TiTa5 (space group C2/m) was studied in DFT (r2SCAN), where its ρ equals 14.74 g/cm3, its average distance from each atom to its closest neighbor equals 2.831 Å, its a equals 9.861 Å, its cell parameter along the b axis equals 4.664 Å, its c lattice constant equals 5.725 Å and its ∠(a, c) of the conventional cell equals 125.4 degrees.

Within DFT (r2SCAN), ordered Cd0.2Zn0.8S0.2Te0.8 (space group I-4) is found to have a ρ of 5.507 g/cm3, an average distance from each atom to its closest neighbor of 2.528 Å, an a of 9.557 Å, a c lattice constant of 6.051 Å and an average of the 4 shortest interatomic distances from the Cd site of 2.803 Å.

Rb2Mg2PBi (space group P4mm) was studied in DFT (r2SCAN), where its ρ equals 4.083 g/cm3, its average distance from each atom to its closest neighbor equals 3.058 Å, its a equals 4.723 Å, its c lattice constant equals 8.378 Å and its average distance from the Rb site to its first coordination shell equals 3.809 Å.

Within hybrid DFT (HSE06), ordered Rb0.5Na0.5ZnP (space group P-3m1) is found to have a ρ of 3.578 g/cm3, an average distance from each atom to its closest neighbor of 2.691 Å, an a of 4.077 Å, a c lattice constant of 9.710 Å and an average of the 12 shortest interatomic distances from the Na site of 3.164 Å.

ordered K0.5Na1.5S2O5 (space group Pm) was studied in DFT (PBEsol), where its ρ equals 2.216 g/cm3, its average distance from each atom to its closest neighbor equals 1.698 Å, its cell parameter along the b axis equals 5.779 Å, its mean separation ⟨d⟩ between potassium and its 7 closest neighbors equals 2.808 Å and its mean separation ⟨d⟩ between sodium and its 7 closest neighbors equals 2.630 Å.

Within DFT (r2SCAN), Ga7P2As2Sb3 (space group I-4m2) is found to have a ρ of 5.162 g/cm3, an average distance from each atom to its closest neighbor of 2.486 Å, an a of 4.108 Å, a c lattice constant of 40.60 Å and an average of the 4 shortest interatomic distances from the Ga site of 2.517 Å.

Within DFT (PBEsol), Ti2Rh (space group I4/mmm) is found to have a ρ of 7.423 g/cm3, an average distance from each atom to its closest neighbor of 2.656 Å, an a of 3.030 Å, a c lattice constant of 9.683 Å and an average of the 8 shortest interatomic distances from the Rh site of 2.656 Å. Measurements on it find a = 3.06, c = 9.81 Å (MoSi2 type, alloy with 30 at.% Rh). Measurements on Ti2Rh (phase not stated) find a density of 6.76 g/cm³.

Within hybrid DFT (HSE06), Be3CdTe4 (space group P-43m) is found to have a ρ of 5.318 g/cm3, an average distance from each atom to its closest neighbor of 2.518 Å, an a of 5.876 Å and an average of the 4 shortest interatomic distances from the Cd site of 2.735 Å.

ordered Ta0.5Nb0.5Au5 (space group C2/m) was studied in DFT (r2SCAN), where its ρ equals 17.63 g/cm3, its average distance from each atom to its closest neighbor equals 2.792 Å, its a equals 8.805 Å, its cell parameter along the b axis equals 7.979 Å, its c lattice constant equals 6.406 Å and its ∠(a, c) of the conventional cell equals 110.1 degrees.

Fr4AgAu3S4 (space group C2/m) was studied in DFT (r2SCAN), where its ρ equals 6.650 g/cm3, its average distance from each atom to its closest neighbor equals 2.762 Å, its a equals 16.04 Å, its cell parameter along the b axis equals 7.224 Å, its ∠(a, c) of the conventional cell equals 123.2 degrees and its mean separation ⟨d⟩ between silver and its 2 closest neighbors equals 2.362 Å.

Within hybrid DFT (HSE06), AlNbO4 (space group F-43m) is found to have a ρ of 2.176 g/cm3, an average distance from each atom to its closest neighbor of 1.760 Å, an a of 8.249 Å and an average of the 4 shortest interatomic distances from the Al site of 1.747 Å.

ordered Cd0.75Hg0.25Se0.25Te0.75 (space group Pmm2) was studied in DFT (r2SCAN), where its ρ equals 6.175 g/cm3, its average distance from each atom to its closest neighbor equals 2.756 Å, its a equals 4.571 Å, its cell parameter along the b axis equals 9.142 Å, its c lattice constant equals 6.433 Å and its average of the 4 shortest interatomic distances from the Hg site equals 2.832 Å.

ZrNbSiC (space group P6_3mc) was studied in DFT (r2SCAN), where its ρ equals 6.236 g/cm3, its average distance from each atom to its closest neighbor equals 2.359 Å, its a equals 3.239 Å, its c lattice constant equals 13.14 Å and its average of the 12 shortest interatomic distances from the Si site equals 2.996 Å.

Within DFT (r2SCAN), V2C (space group P-31m) is found to have a ρ of 5.836 g/cm3, an average distance from each atom to its closest neighbor of 2.010 Å, an a of 4.994 Å, a c lattice constant of 4.501 Å and an average of the 3 shortest interatomic distances from the V site of 2.015 Å. Experiment gives V2C (hexagonal close-packed, P63/mmc) a density of 5.665 g/cm³.

BiSb3S4F4 (space group Pm) was studied in r²SCAN+D3(BJ), where its ρ equals 5.769 g/cm3, its average distance from each atom to its closest neighbor equals 2.402 Å, its a equals 6.810 Å, its cell parameter along the b axis equals 3.809 Å, its c lattice constant equals 8.637 Å and its ∠(a, c) of the conventional cell equals 90.30 degrees.

Hf2VAu (space group P4/mmm) was studied in DFT (r2SCAN), where its ρ equals 13.64 g/cm3, its average distance from each atom to its closest neighbor equals 2.851 Å, its a equals 3.291 Å, its c lattice constant equals 6.796 Å and its average of the 8 shortest interatomic distances from the V site equals 2.819 Å.